| Crystal | Space group | Functional | Remark | Result |
|---|---|---|---|---|
| Al$_{2}$Pd$_{3}$Zn | P4/mmm | r2SCAN+SOC | - | V/N 14 Å³ per atom |
| ordered Ga$_{1.5}$Al$_{0.5}$PBi | Amm2 | GGA-PBEsol | without LO-TO splitting | maximum zone-center phonon frequency (no LO-TO splitting) 386 1/cm |